Computed values

## Al substituting for Cu at the Σ5 (310)[001] symmetric tilt grain boundary in θ-CuAl2, 2.2 solute atoms per nm²
DFT (r2SCAN) results
remark: may include another fault beside the boundary; the solute's site lies off the boundary plane
shortest Al-Cu contact: 2.36 Å
shortest aluminum-aluminum distance: 2.59 Å
Q_Bader of solute Al: 0.53 e
increase in normal expansion over the pure, solute-free grain boundary: 0.12 Å